Q: What does HSE06 + SOC give for electrons in La2ZnPtO6 (P21/c)?
A: The Seebeck coefficient at 300 K (doping 1e+18 per cm³) is -595 μV/K, the Seebeck coefficient at 300 K (doping 1e+19 per cm³) is -397 μV/K, the Seebeck coefficient at 300 K (doping 1e+20 per cm³) is -208 μV/K and the Seebeck coefficient at 300 K (doping 1e+21 per cm³) is -66 μV/K.

Q: What does r2SCAN+U give for Cu$_2$Cr$_2$O$_7$ (C2/c, monoclinic) (remark: has imaginary modes; without LO-TO splitting)?
A: The highest zone-center phonon frequency is 902 cm⁻¹.

Q: What does r2SCAN+rVV10 give for Zn2TeSe (P3m1)?
A: The mean on site force constant (Zn) is 95 N/m, the mean on site force constant (Te) is 140 N/m and the mean on site force constant (Se) is 121 N/m.

Q: What does r2SCAN+U give for MgFeInO4 (Imma) (at 300 K)?
A: The cubic forces at classical thermal displacements percent of harmonic is 17, the four phonon percent of heat carrying phonons scattering is 3 and the tunnelling percent of conductivity is 2.